Simulation summary

With hybrid DFT (HSE06), we obtain for Tl5Hg2I4Br5 (space group I4/mcm) a computed E_g^dir of 2.83 eV and a computed band gap with SOC of 2.64 eV.